DFT results

When tetragonal Ni5AsTe2 (space group I4/mmm) is calculated with rVV10, the C33 is 64.87 GPa, the C44 is 30.02 GPa and the Poisson's ratio (Hill) is 0.314. We ran HSE06 on trigonal Hf3ZrSe8 (space group P-3m1) (under 2 GPa) and found that its calculated band-gap energy is 0.8 eV. We ran HSE06 on monoclinic MgAgSe2O6 (space group C2/m) (-1.2% axial strain in the [100] direction) and found that its mean atomic volume is 15 Å³ per atom. We ran rVV10 on rhombohedral Sn3S3Se2Te (space group R3) and found that its frequency of the lowest Γ-point optical mode (negative values denote imaginary frequencies) is 55.15 1/cm.